First-principles data

- CsRbMgPb (P4/nmm): r²SCAN density ρ 3.55 g/cc, cohesive energy of the solid 1.67 eV/atom, electronic density of states at the Fermi level N(E$_F$) 0.73 per eV per atom
- Ni7B8 (Immm): GGA-PBE density ρ 6.85 g/cc, energy above the convex hull of competing phases 72 meV atom⁻¹, cohesive energy of the solid 5.71 eV/atom, electronic density of states at the Fermi level N(E$_F$) 0.37 per eV per atom
- GaAlN$_2$ (P3m1): HSE06 net magnetization 0.00 Bohr magnetons per atom
- CsCoFeF$_7$ (P4mm): r2SCAN+U formation energy per atom -2.56 eV/atom
- KPtO(BO$_3$) (P2$_1$/m): r²SCAN density ρ 5.71 g/cc, energy above the convex hull of competing phases 75 meV atom⁻¹, cohesive energy of the solid 5.03 eV/atom
- Sr2HfSnN4 (R-3m): r²SCAN formation energy per atom -1.00 eV/atom
- LaZnSbO (P4/nmm): r²SCAN computed VBM–CBM gap 0.20 eV
- chalcopyrite CuAlSe$_2$ (I$\bar{4}$2d): HSE06 computed VBM–CBM gap 2.30 eV; vs lab value: band gap = 2.67 eV (chalcopyrite)
- CoVO4 (Imma): r2SCAN+U net magnetization 0.00 Bohr magnetons per atom
- Li3PS4 (I-42m): r²SCAN density ρ 1.91 g/cc, energy above the convex hull of competing phases 10 meV atom⁻¹, cohesive energy of the solid 3.56 eV/atom
- NaBa2AsTe (P4/nmm): HSE06 computed smallest direct band-gap energy E$_g$,dir 0.40 eV
- BaInGa (P6$_3$/mmc): r²SCAN density ρ 5.46 g/cc, energy above the convex hull of competing phases 48 meV atom⁻¹, cohesive energy of the solid 2.99 eV/atom, electronic density of states at the Fermi level N(E$_F$) 0.54 per eV per atom